trivalent Si center back-bonded to two N atoms and one O atom near the Si(001)/Si4O5N2 interface, 1.9 Å into the amorphous Si4O5N2 from interface 1, total charge 0, reaction: Si-H + NH3 → Si-NH2 + H2
functional: r2SCAN+rVV10
remark: one path at one site in one model; an end point may not be fully relaxed; the path dips below its start; not checked against measurements
reaction energy (negative = exothermic): -0.12 eV

normal O site near the interface of an amorphous HfO2 film on amorphous In2O3, 6.5 Å into the amorphous In2O3 from interface 1, total charge +1, reaction: O-H → H on another O, sought towards the channel's middle
functional: HSE06
remark: one path at one site in one model; the reactants have a lower arrangement; the products have a lower arrangement; not checked against measurements
reaction energy (negative = exothermic): 0.18 eV

a regular Hf-O bond near the interface of amorphous HfO2 on amorphous InGa3Zn2O8, 3.0 Å into the amorphous HfO2 from interface 1, total charge 0, reaction: Hf-O + H2 → Hf-H + H-O
functional: r2SCAN+rVV10
remark: one path at one site in one model; the reactants have a lower arrangement; the products have a lower arrangement; not checked against measurements
reaction energy (negative = exothermic): 0.15 eV

V_O defect in the interface region of a-Al2O3 on a-InGaZnO4, 6.4 Å into the amorphous InGaZnO4 from interface 1, total charge 0, reaction: the O vacancy + H2 → 2 H on its cations
functional: r2SCAN+rVV10
remark: one path at one site in one model; an end point may not be fully relaxed; the path dips below its end; not checked against measurements
reaction energy (negative = exothermic): 0.64 eV